Calculated properties

| Formula | System | Functional | Remark | Result |
|---|---|---|---|---|
| diamond-cubic Ge | carbon–tin defect pair (CGe–SnGe), at the measured lattice, charge 0, atom: Ge with 1 C at 2.08 Å and 3 Ge at 2.48 to 2.50 Å, 2.1 Å from the defect | PBEsol ΔSCF on r2SCAN geometries | such values missed their lab check; one k-point can split like atoms by about 0.3 eV | Ge 2p core-level shift relative to the perfect crystal 0.30 eV |
| gas-phase reaction AlH2(OtBu) → AlH + tBuOH | - | ωB97M-V//PBE0-D3(BJ) | not checked against measurements | reaction enthalpy at 298 K 247.2 kJ/mol; ΔG_rxn at 298 K and 1 bar 206 kJ/mol; ΔG_rxn at 500 K and 1 bar 177 kJ/mol; ΔG_rxn at 700 K and 1 bar 149 kJ/mol |